Calculated properties

When SeO₂ (P4₂/mbc) is calculated with r2SCAN+D3(BJ) (remark: without LO-TO splitting), the highest-frequency Γ mode without LO–TO splitting is 943 cm⁻¹.
We ran PET-MAD-S 1.6 (machine-learned potential) on Ga₇N₅As₂ (R3m) (remark: without LO-TO splitting) and found that its highest-frequency Γ mode without LO–TO splitting is 715 cm⁻¹.
When Mo3WO12 (Cm) (+1.2% biaxial strain in the (001) plane) is calculated with r2SCAN (remark: without LO-TO splitting), the highest-frequency Γ mode without LO–TO splitting is 1021 cm⁻¹.
When Ba2In2O5 (P21/c) is calculated with PBEsol (remark: without LO-TO splitting), the highest-frequency Γ mode without LO–TO splitting is 815 cm⁻¹.
We ran PET-OMat-S+D3(BJ) (machine-learned potential) on BeMgSn₂As₄ (I4̄) (remark: without LO-TO splitting) and found that its highest-frequency Γ mode without LO–TO splitting is 512 cm⁻¹.
We ran MACE-MPA-0 (machine-learned potential) on W₃Fe₅ (P4/mmm) (remark: without LO-TO splitting) and found that its highest-frequency Γ mode without LO–TO splitting is 205 cm⁻¹.
When Y₂Mn₂CoNiGe₄ (C222) is calculated with r2SCAN (remark: without LO-TO splitting), the highest-frequency Γ mode without LO–TO splitting is 284 cm⁻¹.
When B₂NP (P4̄m2) (at p = 4 GPa) is calculated with vdW-DF3-opt2 (remark: without LO-TO splitting), the highest-frequency Γ mode without LO–TO splitting is 918 cm⁻¹.
We ran PBEsol on tetragonal CaCl₂ (remark: without LO-TO splitting) and found that its highest-frequency Γ mode without LO–TO splitting is 249 cm⁻¹.
When V₄W (R3̄m) (at p = 12 GPa) is calculated with r2SCAN (remark: without LO-TO splitting), the highest-frequency Γ mode without LO–TO splitting is 291 cm⁻¹.
When Y₂ZrN₃ (P3̄m1) (at p = 16 GPa) is calculated with HSE06 (remark: without LO-TO splitting), the highest-frequency Γ mode without LO–TO splitting is 571 cm⁻¹.
We ran PBEsol on ordered Ga₀.₅Al₀.₅As₀.₅Sb₀.₅ (R3m) (+3% [112̄0]/[0001] shear strain) (remark: without LO-TO splitting) and found that its highest-frequency Γ mode without LO–TO splitting is 357 cm⁻¹.